compound & space group & method & E$_{FM}$ − E$_{AFM}$ for the lowest antiparallel configuration (RPA) [meV per magnetic atom] \\
\hline
Ni$_2$Fe$_2$O$_3$(SeO$_3$)$_2$ & P321 & derived from the RPA on the spins' coupling (on r2SCAN+U's orbitals) & 132 \\
Fe$_2$Mo$_3$O$_8$ & P6$_3$mc & derived from the RPA on the spins' coupling (on r2SCAN+U's orbitals) & 8 \\
Mn$_5$As$_2$Te$_2$ & P$\bar{4}$m2 & derived from the RPA on the spins' coupling (on r2SCAN+U's orbitals) & 344 \\
Cs$_2$NiFeO$_4$ & P$\bar{1}$ & derived from the RPA on the spins' coupling (on r2SCAN+U's orbitals) & 359 \\
Rb2SrMn4P4 & I4/mmm & derived from the RPA on the spins' coupling (on r2SCAN+U's orbitals) & 475 \\
NiFe$_2$O$_4$ & I2$_1$2$_1$2$_1$ & derived from the RPA on the spins' coupling (on r2SCAN+U's orbitals) & 190 \\
ZnAlCrO$_4$ & Imma & derived from the RPA on the spins' coupling (on r2SCAN+U's orbitals) & 16 \\